the gas-phase dissociative ionization e⁻ + Nb(O)H(OiPr)2 → NbO(OiPr)2 + H⁺ + 2 e⁻ was studied in ωB97M-V//ωB97X-D3(BJ) (remark: not checked against measurements), where its thermodynamic threshold (T = 0 K) equals 16.61 eV.

the gas-phase dissociative ionization e⁻ + Sc(SMe)3 → Sc(SMe)2 + SMe⁺ (rearranged) + 2 e⁻ was studied in ωB97M-V//ωB97X-D3(BJ) (remark: not checked against measurements), where its thermodynamic threshold (T = 0 K) equals 11.57 eV.

the gas-phase dissociative ionization e⁻ + ZrCl2(NEtMe) → ZrCl(NEtMe)⁺ (rearranged) + Cl + 2 e⁻ was studied in CCSD(T)//ωB97X-D3(BJ) (remark: not checked against measurements), where its thermodynamic threshold (T = 0 K) equals 11.25 eV.

Within PBE0-D3(BJ)//ωB97X-D3(BJ), the gas-phase dissociative electron attachment e⁻ + Zr(SiMe3)(OMe)3 → Zr(SiMe3)(OMe)2 + OCH3⁻ (remark: not checked against measurements) is found to have a thermodynamic threshold (T = 0 K) of 3.64 eV.